Computed values

formula, space group, case, observed, theory, remark, result
Sr2TiAlO6, Fm-3m, -, -, PET-OMAD-S (machine-learned potential), -, volume 11 A^3/atom
Zr4BN3, Pm-3m, -, -, r2SCAN, -, density 6.872 g/cm^3; average nearest-neighbor distance ⟨d_NN⟩ 2.328 Å; lattice parameter along the a axis 4.656 Å; average of the 6 shortest interatomic distances from the Zr site 2.328 Å
Ti3In, P4/mmm, -, -, r2SCAN, -, ΔH_f -0.1 eV per atom
indium phosphide (InP), P4_2/mnm, -, "InP (zincblende, F-43m): static permittivity = 12.6 (300 K)", PBEsol, doubtful, static dielectric constant ε_0 13
VNbMo6, P4/mmm, -, -, r2SCAN, -, density 9.588 g/cm^3; average nearest-neighbor distance ⟨d_NN⟩ 2.717 Å; lattice parameter along the a axis 4.448 Å; lattice parameter c 6.299 Å; average of the 8 shortest interatomic distances from the V site 2.708 Å
Ta3As5, Cmcm, -, -, HSE06, doubtful: this method may have relaxed the cell to another structure than the given one, density of electronic states g(E) within roughly 0.4 eV on either side of the Fermi level 0.421 states/eV per atom
ZnIn2S2Se2, P1, -, -, PBEsol, -, v_t (polycrystal) 1.984 km/s; Debye temperature from elastic constants 224.9 K
Ti3Se2S4, C2/m, -, -, r2SCAN, -, density of electronic states g(E) within roughly 0.2 eV on either side of the Fermi level 0.109 states/eV per atom
CaMn2P2, P-3m1, +0.75% uniaxial strain parallel to [0001], -, SevenNet-l3i5 (machine-learned potential), -, volume 17 A^3/atom
LaAuSe2, C2/m, -, -, r2SCAN, -, theoretical minimum vertical band gap 1.425 eV
Ca2C4N4SeS3, P1, -, -, BLYP, doubtful: it includes the strain energy of another functional's geometry, mixing energy relative to CaC2N2S2 and CaC2N2Se2 in the C2/c structure 0.722 meV/atom
Zr2GaN, R-3m, -, -, PET-OMat-S (machine-learned potential), -, volume 16 A^3/atom